Within SevenNet-l3i5 (machine-learned potential), Co₂PtNi₂ in R3m ((11-20) plane strained biaxially by +1.2%) is found to have an energy relative to the unstrained cell of 2.707 meV/atom and a mean in-plane stress, positive in tension of 2.924 GPa.
Within PBE, InGaAl₂O₆ in R3 ((0001) plane strained biaxially by +0.8%) is found to have an energy relative to the unstrained cell of 1.651 meV/atom and a mean in-plane stress, positive in tension of 3.581 GPa.
TaNb₂P₃ in Cm (uniaxially strained by -4.5% along [010], zero transverse strain) was studied in MACE-MPA-0+D3(BJ) (machine-learned potential), where its energy relative to the unstrained cell equals 49.31 meV/atom and its uniaxial stress, positive in tension equals -24.67 GPa.
Within PET-OMAD-S (machine-learned potential), elpasolite Na₂LiAlH₆ (uniaxially strained by +2% along [110], zero transverse strain) is found to have an energy relative to the unstrained cell of 0.895 meV/atom and a uniaxial stress, positive in tension of 1.459 GPa.
Within SevenNet-l3i5 (machine-learned potential), GaAlO₃ in Cm (uniaxially strained by +4.5% along [100], zero transverse strain) is found to have an energy relative to the unstrained cell of 14.01 meV/atom and a uniaxial stress, positive in tension of 9.295 GPa.
Within PET-OMAD-S (machine-learned potential), MgCd₂ZnTe₄ in Cm ((001) plane strained biaxially by +2%, remaining dimensions unchanged) is found to have an energy relative to the unstrained cell of 6.935 meV/atom and a mean in-plane stress, positive in tension of 1.638 GPa.
SiSn in Pmma (+1.5% biaxial strain in the (001) plane, other dimensions held) was studied in PBE, where its energy relative to the unstrained cell equals 4.660 meV/atom and its mean in-plane stress, positive in tension equals 1.745 GPa.
ThB₆ in Pm-3m ((001) plane strained biaxially by +1.6%, remaining dimensions unchanged) was studied in MACE-MPA-0 (machine-learned potential), where its energy relative to the unstrained cell equals 7.743 meV/atom and its mean in-plane stress, positive in tension equals 7.518 GPa.
Ga2AlN3 in Cm (+4.5% biaxial strain in the (100) plane, other dimensions held) was studied in MACE-MPA-0 (machine-learned potential), where its energy relative to the unstrained cell equals 53.16 meV/atom and its mean in-plane stress, positive in tension equals 15.43 GPa.
Within PBE, wurtzite ZnO in P63mc (+3.6% shear strain between [1-100] and [0001]) is found to have an energy relative to the unstrained cell of 1.850 meV/atom and a shear stress of 1.323 GPa.
Nb₂O₅ in Cmmm (uniaxial [100] strain of +0.8%) was studied in SevenNet-0 (machine-learned potential), where its energy relative to the unstrained cell equals 0.530 meV/atom and its uniaxial stress, positive in tension equals 1.487 GPa.
CdHgSeTe in Pmm2 (under +1.8% shear between [001] and [010]) was studied in SevenNet-0 (machine-learned potential), where its energy relative to the unstrained cell equals 0.453 meV/atom and its shear stress equals 0.240 GPa.
Within PBEsol, SnGeSi₆ in Pm (uniaxially strained by +1.5% along [010], zero transverse strain) is found to have an energy relative to the unstrained cell of 2.328 meV/atom and a uniaxial stress, positive in tension of 2.284 GPa.
MoSnSi in P3212 (-2% biaxial strain in the (0001) plane) was studied in MACE-MPA-0 (machine-learned potential), where its energy relative to the unstrained cell equals 11.14 meV/atom and its mean in-plane stress, positive in tension equals -5.928 GPa.
Ba₂LaTaO₆ in C2/m ((001) plane strained biaxially by +2%) was studied in PBEsol, where its energy relative to the unstrained cell equals 6.635 meV/atom and its mean in-plane stress, positive in tension equals 3.381 GPa.
Within PET-MAD-S 1.6 (machine-learned potential), rock-salt ScN ((001) plane strained biaxially by -2.25%, remaining dimensions unchanged) is found to have an energy relative to the unstrained cell of 20.28 meV/atom and a mean in-plane stress, positive in tension of -13.72 GPa.
LuCu₅ in F-43m ((001) plane strained biaxially by +1%) was studied in PET-OMAD-S (machine-learned potential), where its energy relative to the unstrained cell equals 1.337 meV/atom and its mean in-plane stress, positive in tension equals 1.563 GPa.
SnSiGe₂ in P3m1 (uniaxial [1-100] strain of +3%) was studied in GFN1-xTB (tight binding), where its energy relative to the unstrained cell equals 5.298 meV/atom and its uniaxial stress, positive in tension equals 2.227 GPa.
Within MEAM (force field), Co₅Pd in Amm2 ((001) plane strained biaxially by -1.5%) is found to have an energy relative to the unstrained cell of 6.923 meV/atom and a mean in-plane stress, positive in tension of -6.362 GPa.
CeLaCo₂Si₂ in P4mm ((001) plane strained biaxially by -0.5%) was studied in PET-OMat-S (machine-learned potential), where its energy relative to the unstrained cell equals 0.503 meV/atom and its mean in-plane stress, positive in tension equals -0.800 GPa.
Within PBE, MgCd2SeTe2 in Cm (+1.5% uniaxial strain along [010]) is found to have an energy relative to the unstrained cell of 0.983 meV/atom and a uniaxial stress, positive in tension of 0.576 GPa.
CrMnB8 in C2/m (+1.5% biaxial strain in the (001) plane) was studied in MACE-MPA-0 (machine-learned potential), where its energy relative to the unstrained cell equals 5.709 meV/atom and its mean in-plane stress, positive in tension equals 8.002 GPa.
ScCu₂GaO₄ in P-3m1 (uniaxial [0001] strain of +0.8%) was studied in PBE+U, where its energy relative to the unstrained cell equals 0.751 meV/atom and its uniaxial stress, positive in tension equals 2.625 GPa.
GeSiO₄ in Pmn2₁ ((001) plane strained biaxially by +1.6%) was studied in rigid-ion Morse (force field), where its energy relative to the unstrained cell equals 7.707 meV/atom and its mean in-plane stress, positive in tension equals 8.590 GPa.
Within PET-OMAD-S (machine-learned potential), AgCu in P3m1 (-2.25% biaxial strain in the (11-20) plane) is found to have an energy relative to the unstrained cell of 6.989 meV/atom and a mean in-plane stress, positive in tension of -3.258 GPa.
Within PET-MAD-S 1.6 (machine-learned potential), Sn₃Si₄Ge₇ in R3m ((0001) plane strained biaxially by -1.6%) is found to have an energy relative to the unstrained cell of 5.605 meV/atom and a mean in-plane stress, positive in tension of -2.320 GPa.
Within GFN1-xTB (tight binding), Bi₂TeSe in P3m1 ((0001) plane strained biaxially by +2.25%, remaining dimensions unchanged) is found to have an energy relative to the unstrained cell of 12.67 meV/atom and a mean in-plane stress, positive in tension of 2.847 GPa.
WMoS2Se2 in P3m1 (+2% biaxial strain in the (0001) plane) was studied in r2SCAN+rVV10, where its energy relative to the unstrained cell equals 12.25 meV/atom and its mean in-plane stress, positive in tension equals 4.926 GPa.
Within GFN1-xTB (tight binding), SnSi₇ in R3m ((0001) plane strained biaxially by -1%) is found to have an energy relative to the unstrained cell of 2.306 meV/atom and a mean in-plane stress, positive in tension of -1.603 GPa.
Within PET-OMat-S+D3(BJ) (machine-learned potential), Ga₃AlO₆ in Cm (uniaxial [010] strain of -2%) is found to have an energy relative to the unstrained cell of 3.852 meV/atom and a uniaxial stress, positive in tension of -5.956 GPa.
Within PBEsol, AlInGa₂O₆ in P-3m1 ((10-10) plane strained biaxially by +1.5%) (remark: doubtful: it includes the strain energy of another functional's geometry) is found to have an energy relative to the unstrained cell of 6.846 meV/atom.
Within PBE, In₃GaO₆ in R3 ((0001) plane strained biaxially by +3%, remaining dimensions unchanged) (remark: doubtful) is found to have an energy relative to the unstrained cell of 25.73 meV/atom.